Computed values

compound & case & method & remark & Bader charge of Ga (ground state) [e] & Bader charge of Ga (with the core hole, counting its charge) [e] \\
\hline
bare β-Ga2O3(010) & surface Ga atom (bonded to 3 O, and to N of the adsorbate; 0.1 Å below the adsorbate-free surface's top heavy atom; one of 2 alike) beside intact adsorbed SiMe2(NMe2)2, coverage 0.73 per nm² & r2SCAN on r2SCAN+rVV10 geometries & the surface is metastable, as it has a lower form; at best metastable, as a reacted form is lower & 1.83 & 2.20 \\
amorphous InGaZnO4 with 6.9 OH per nm² & surface Ga atom (bonded to 3 O, and to N of the adsorbate; 0.9 Å below the adsorbate-free surface's top heavy atom) beside reacted Hf(NEtMe)4 (turned into C12H33HfN4 (with H from the slab, on Ga and O)), coverage 0.43 per nm² & r2SCAN on r2SCAN+rVV10 geometries & one small patch, and a learned potential made the glass; the surface is metastable, as it has a lower form; other products may be lower & 1.83 & 2.19 \\